Simulation summary

Calculations on the gas-phase oxidative addition Ir(acac)(CO) + N2H4 → Ir(acac)(NH2)2(CO) (acac: acetylacetonate) with ωB97X-D3(BJ) yield a partial charge on the product's iridium atom (Hirshfeld scheme) of 0.33 e. With ωB97X-D3(BJ), we obtain for the vapor-phase oxidative addition (OA) step Ir(CH2CHCH2)(CO)3 + HCl → IrH(CH2CHCH2)Cl(CO)3 (remark: the path may end in a higher isomer of the product) a partial charge on the product's iridium atom (Hirshfeld scheme) of 0.12 e. With ωB97X-D3(BJ), we obtain for the vapor-phase oxidative addition (OA) step IrCl(CO)3 + H2O → IrH(OH)Cl(CO)3 a partial charge on the product's iridium atom (Hirshfeld scheme) of 0.18 e.